CH3CH(CH3)OH on Ru(0001) with 1.9 chd nm⁻² preadsorbed (1.59 nm² cell, chd: 1,3-cyclohexadiene) was studied in r²SCAN+rVV10//rev-vdW-DF2 (remark: the same calculation in rev-vdW-DF2 missed its lab check on clean surfaces; the clean surface's cell may differ in width), where its coverage-induced change in adsorption energy from the clean surface (positive if weaker) equals 0.34 eV.